According to transition-state theory on RPBE//r2SCAN+rVV10, the reaction O-H* + SiHCl3 → O-SiHCl2* + HCl (first ligand exchange) on amorphous SiO$_2$ with 4.1×10¹⁴ OH/cm² (1.45 nm² surface cell) (remark: r2SCAN+rVV10 missed its lab check on barriers; one patch of a glass that a learned potential made) has a log10 of the reaction rate per free site in s⁻¹ from the gas at 1 Torr and 100 °C of -16.4, a log10 of the reaction rate per free site in s⁻¹ from the gas at 1 Torr and 200 °C of -12.9, a log10 of the reaction rate per free site in s⁻¹ from the gas at 1 Torr and 300 °C of -10.6 and a log10 of the reaction rate per free site in s⁻¹ from the gas at 1 Torr and 400 °C of -8.9.
According to transition-state theory on rev-vdW-DF2//r2SCAN+rVV10, the etch step (*Si)3SiH + CF2(g) → (*Si)2SiH-CF2-*Si (CF2 inserting into the Si-Si back bond) on Si(111) covered by 1 ML H (one per top Si atom) (1.15 nm² surface cell) (remark: r2SCAN+rVV10 missed its lab check on barriers) has a log10 of the reaction rate per free site (s⁻¹) from the gas at 1 Torr and 25 °C of -5.9, a log10 of the reaction rate per free site (s⁻¹) from the gas at 1 Torr and 250 °C of -3.0, a log10 of the reaction rate per free site (s⁻¹) from the gas at 1 Torr and 600 °C of -1.3 and a log10 k (k in s⁻¹) at 25 °C, starting from the adsorbed state of 2.6.